Computed values

Cs₂AgMnTe₄ [I-4m2]
functional: PBE with spin-orbit coupling in second variation
orbital moment of the most magnetic atom in PBE: 0.048 μB

L10 FeNi [P4/mmm]
functional: PBE with spin-orbit coupling in second variation
orbital moment of the most magnetic atom in PBE: 0.055 μB

Cs₂FeAuF₆ [Fm-3m]
functional: PBE with spin-orbit coupling in second variation
orbital moment of the most magnetic atom in PBE: -0.002 μB

hexagonal FeInO₃ [P6₃/mmc]
functional: PBE with spin-orbit coupling in second variation
orbital moment of the most magnetic atom in PBE: 0.033 μB